Calculated properties

(1 0 0) As16 In14 Li1 Mg1 Mn1 surface in Fmm2, No. 42
functional: r2SCAN+rVV10
surface formation energy: 0.70 J/m2

(1 0 0) Hg4 O25 Ta4 Ti6 surface in P2/c, No. 13
functional: r2SCAN+U
surface formation energy: 0.58 J/m2